First-principles data

According to PBEsol, a Fe-on-Cu substitution (Fe_Cu) in chalcopyrite copper gallium telluride (substitution level 1/8) has a ΔE_sub of 1.14 eV.

According to HSEsol, the (110) face of Cu1 In1 Mg1 Pt1 [F-43m] (6.7 Å thin film) has a vacuum work function of 4.38 eV.

According to HSE06, the (110) face of Co1 Rh4 [I4/m] (8.3 Å thin film) has a magnetic moment of 1.54 μB/atom.

At the vdW-DF-cx level, a (100) film of BaAl2S4 (about 8 Å thick (on the ordered crystal's own axes)) shows a computed minimum direct band gap of 3.476 eV.

At the PBEsol level, Al5 Ta4 [I4/mmm] shows a B_0 of 156 GPa.

According to HSE06, HfZrTiNi4As3P [Pm] (remark: doubtful: it includes the strain energy of another functional's geometry) has a ΔH_f of -0.94 eV per atom.

According to EAM (force field), MgPt4Pd4 [I4/mmm] has a B_0 of 190 GPa.

At the r2SCAN level, a Cl-on-P substitution (Cl_P) (site 1 of 5) in beryllium diphosphide [C2/c] (substitution level 1/48) (remark: doubtful: the moment doesn't fit the electron count, so bands are partly filled on this k-mesh) shows a total magnetization of the cell of 1 Bohr magnetons and a maximum spin magnetic moment on a single atom of 0.178 Bohr magnetons.

At the HSE06 level, the (001) face of Co1 Cu2 [P2/m] (18.5 Å thin film) (remark: doubtful: it includes the strain energy of another functional's geometry) shows a surface formation energy of 1.67 J/m^2.

At the r2SCAN level, the (010) surface of Ba2Se3 [P-1] (9.8 Å film) shows a computed minimum direct band gap of 2.244 eV.

At the PBEsol level, a neutral native Sr interstitial (Sr_i) in Al2 Au4 Sr3 [C2/m] (27-atom supercell) shows a D(E) averaged from about 0.4 eV below to about 0.4 eV above E_F of 0.535 states/eV per atom.

According to r2SCAN, the (100) face of Hf5 In2 Nb1 [I4/mmm] (10.8 Å thin film) has a vacuum work function of 4.10 eV.